manganese metasilicate in R-3 ((0001)-plane biaxial strain: +1.6%, cell clamped out of plane) was studied in PBEsol, where its net magnetization equals 0.00 μ_B/atom. Co2RuSn in Fm-3m was studied in HSE06, where its net magnetization equals 1.47 μ_B/atom. rhombohedral ZrMnCo₃Cu in R3m was studied in PBEsol, where its net magnetization equals 0.78 μ_B/atom. Within HISS, Ti₃AuN in Pm3̄m, cubic (+1% biaxial strain in the (001) plane) (remark: doubtful: the cells may be in different spin or electronic states, so their differences needn't come from the stated change) is found to have a net magnetization of 0.31 μ_B/atom. NaAgFeBr4 in P2/m was studied in LDA, where its net magnetization equals 0.57 μ_B/atom. Within vdW-DF-cx, Mn$_2$FeB$_2$ in Cmmm is found to have a net magnetization of 1.11 μ_B/atom. CaFeO2 in P4/mmm was studied in r2SCAN+SOC, where its net magnetization equals 0.88 μ_B/atom. NiAlO$_3$ in R-3 was studied in HSE06, where its net magnetization equals 0.20 μ_B/atom. Ba$_2$RuInO$_6$ in Fm-3m ((111)-plane biaxial strain: +1.5%, cell clamped out of plane) was studied in LDA (remark: not the ground state), where its net magnetization equals 0.30 μ_B/atom. Within r2SCAN, WRu in Pm-3m (using the TiRu cell parameters) (remark: doubtful) is found to have a net magnetization of 0.55 μ_B/atom. Ta2Al3Co3 in C222 was studied in LDA, where its net magnetization equals 0.00 μ_B/atom. ZrRuSn in P-62m (using the ZrRuAl cell parameters) was studied in optB86b-vdW, where its net magnetization equals 0.05 μ_B/atom. Zn$_5$NiO$_6$ in C2/m ([100], [010] shear strain component = +4.5%) was studied in PBEsol+SOC, where its net magnetization equals 0.17 μ_B/atom. RbCrSe2 in I-4m2 was studied in WC, where its net magnetization equals 0.75 μ_B/atom. Within HSE06, Ca$_5$VO$_6$ in C2/m (remark: not the ground state) is found to have a net magnetization of 0.25 μ_B/atom. Na$_2$RuI$_6$ in R-3 was studied in PBEsol, where its net magnetization equals 0.22 μ_B/atom.